Computed values

We ran PET-OMAD-S+D3(BJ) (machine-learned potential) on ZrSSe (P2_1/m) and found that its ΔHf is -1.51 eV per atom.
When BaWO4 (I41/a) is measured, the formation enthalpy is -407.7 kcal/mol, or -2.947 eV/atom (298 K). When scheelite-type BaWO4 (I41/a) is calculated with AM05, the ΔHf is -2.72 eV per atom.
When TiMoRu3Ni3 (P4mm) is calculated with revTPSS, the ΔHf is -0.18 eV per atom.
When RuPtGa2 (P4/mmm) is calculated with PBEsol, the ΔHf is -0.50 eV per atom.